Simulation summary

r2SCAN predicts that CuZnGaSe3 (Cm) has a mean Cu on-site force constant of 66 N/m, a mean Zn on-site force constant of 98 N/m, a mean Ga on-site force constant of 149 N/m and a mean Se on-site force constant of 143 N/m. r2SCAN gives CoHoGe (Pnma) a mean Ho on-site force constant of 122 N/m, a mean Co on-site force constant of 98 N/m and a mean Ge on-site force constant of 140 N/m. r2SCAN+rVV10 predicts that delafossite CeKS2 has a mean K on-site force constant of 38 N/m, a mean Ce on-site force constant of 132 N/m and a mean S on-site force constant of 80 N/m. r2SCAN predicts that Ag3P11 (Cm) has a mean Ag on-site force constant of 56 N/m and a mean P on-site force constant of 197 N/m. r2SCAN gives MgGeB2O6 (C2/c) a mean Mg on-site force constant of 218 N/m, a mean Ge on-site force constant of 474 N/m, a mean B on-site force constant of 460 N/m and a mean O on-site force constant of 361 N/m. r2SCAN predicts that iron diantimonide (Pnnm) has a mean Fe on-site force constant of 164 N/m and a mean Sb on-site force constant of 128 N/m. r2SCAN+rVV10 predicts that AgAs2F12 (P-1) has a mean Ag on-site force constant of 192 N/m, a mean As on-site force constant of 802 N/m and a mean F on-site force constant of 191 N/m. r2SCAN+rVV10 gives Ga2SeS2 (I4_1md) a mean Ga on-site force constant of 182 N/m, a mean Se on-site force constant of 120 N/m and a mean S on-site force constant of 162 N/m. r2SCAN gives Zn5Ca (P6/mmm) a mean Ca on-site force constant of 70 N/m and a mean Zn on-site force constant of 78 N/m. r2SCAN gives Mo2HoKO8 (Pbcn) a mean K on-site force constant of 34 N/m, a mean Ho on-site force constant of 211 N/m, a mean Mo on-site force constant of 914 N/m and a mean O on-site force constant of 257 N/m. r2SCAN+rVV10 predicts that CoK2Se2 (Ibam) has a mean K on-site force constant of 32 N/m, a mean Co on-site force constant of 113 N/m and a mean Se on-site force constant of 85 N/m. r2SCAN gives Ba2AgPtO6 (I4/m) a mean Ag on-site force constant of 147 N/m, a mean Ba on-site force constant of 82 N/m, a mean Pt on-site force constant of 578 N/m and a mean O on-site force constant of 126 N/m. r2SCAN+rVV10 predicts that Bi5Al3Cl12 (R-3c) has a mean Bi on-site force constant of 89 N/m, a mean Al on-site force constant of 257 N/m and a mean Cl on-site force constant of 87 N/m. r2SCAN predicts that KNOF2 (Pnma) has a mean K on-site force constant of 48 N/m, a mean N on-site force constant of 709 N/m, a mean O on-site force constant of 657 N/m and a mean F on-site force constant of 52 N/m. r2SCAN+rVV10 gives BiAl2Sb (I-42d) a mean Al on-site force constant of 124 N/m, a mean Bi on-site force constant of 132 N/m and a mean Sb on-site force constant of 142 N/m. r2SCAN gives Sn2PtFeTa2 (I-42d) a mean Ta on-site force constant of 225 N/m, a mean Fe on-site force constant of 228 N/m, a mean Pt on-site force constant of 251 N/m and a mean Sn on-site force constant of 206 N/m. r2SCAN+rVV10 gives Au2BaSiSe3S (P1) a mean Ba on-site force constant of 45 N/m, a mean Au on-site force constant of 106 N/m, a mean Si on-site force constant of 247 N/m, a mean Se on-site force constant of 136 N/m and a mean S on-site force constant of 146 N/m. r2SCAN+U gives Li6CoCl8 (Fm-3m) a mean Li on-site force constant of 25 N/m, a mean Co on-site force constant of 107 N/m and a mean Cl on-site force constant of 59 N/m. r2SCAN predicts that NiAs-type aluminum phosphide (P6_3/mmc) has a mean Al on-site force constant of 106 N/m and a mean P on-site force constant of 146 N/m. r2SCAN predicts that MnCo4Ga5 (P4/mmm) has a mean Mn on-site force constant of 115 N/m, a mean Co on-site force constant of 140 N/m and a mean Ga on-site force constant of 153 N/m. r2SCAN predicts that NaScGe2O6 (C2/c) has a mean Na on-site force constant of 43 N/m, a mean Sc on-site force constant of 272 N/m, a mean Ge on-site force constant of 591 N/m and a mean O on-site force constant of 266 N/m. r2SCAN+U gives TiMn3O8 (P6_3mc) a mean Mn on-site force constant of 460 N/m, a mean Ti on-site force constant of 294 N/m and a mean O on-site force constant of 240 N/m. r2SCAN predicts that Ga4As3N (P-43m) has a mean Ga on-site force constant of 162 N/m, a mean As on-site force constant of 189 N/m and a mean N on-site force constant of 166 N/m. r2SCAN+rVV10 predicts that NbCu3Te2Se2 (Cmm2) has a mean Cu on-site force constant of 81 N/m, a mean Nb on-site force constant of 314 N/m, a mean Te on-site force constant of 142 N/m and a mean Se on-site force constant of 145 N/m. r2SCAN+U predicts that PtMnF6 (R-3) has a mean Mn on-site force constant of 161 N/m, a mean Pt on-site force constant of 819 N/m and a mean F on-site force constant of 148 N/m. r2SCAN+rVV10 gives alpha-gallium germanium telluride a mean Ga on-site force constant of 137 N/m, a mean Ge on-site force constant of 182 N/m and a mean Te on-site force constant of 113 N/m. r2SCAN+U gives WO2 (Fm-3m) a mean W on-site force constant of 443 N/m and a mean O on-site force constant of 277 N/m. r2SCAN+U+rVV10 gives V2Cs3Br9 (P6_3/mmc) a mean Cs on-site force constant of 24 N/m, a mean V on-site force constant of 161 N/m and a mean Br on-site force constant of 63 N/m. r2SCAN gives LiInMo2O8 (C2/c) a mean Li on-site force constant of 37 N/m, a mean In on-site force constant of 241 N/m, a mean Mo on-site force constant of 745 N/m and a mean O on-site force constant of 251 N/m. r2SCAN gives PtCo2S4 (Fd-3m) a mean Co on-site force constant of 200 N/m, a mean Pt on-site force constant of 159 N/m and a mean S on-site force constant of 184 N/m. r2SCAN gives Sr3Si2B6O16 (P-1) a mean Sr on-site force constant of 106 N/m, a mean Si on-site force constant of 773 N/m, a mean B on-site force constant of 543 N/m and a mean O on-site force constant of 382 N/m. r2SCAN predicts that IrIn2BiO8 (Cmmm) has a mean Bi on-site force constant of 382 N/m, a mean In on-site force constant of 256 N/m, a mean Ir on-site force constant of 683 N/m and a mean O on-site force constant of 210 N/m.